DFT results

r2SCAN+rVV10 gives the reaction Mg-O + NH3 → Mg-NH2 + H-O of one molecule with one Mg-O bond in non-crystalline MgSiO3 (barrier top at a typical 2.19 Å bond, attacked Mg 6-fold coordinated by O, leaving O bound to 1 Si and 3 Mg at 90°, 90° and 99° to the bond) (remark: a learned potential made the glass; other bonds change too; leaves out any barrier to the bond's final parting; a higher saddle may lie on the way) a Bader charge of the attacked Mg of 1.69 e, a Bader charge of the leaving O of -1.57 e, a Bader charge of the molecule's N of -1.50 e and a Bader charge of the transferred H of 0.63 e.